With ωB97M-V//ωB97X-D3(BJ), we obtain for gaseous Cr(C2H4)(CO)4 (name: tetracarbonyl(ethylene)chromium) an energy change of the anion on relaxation from the neutral geometry of -0.30 eV.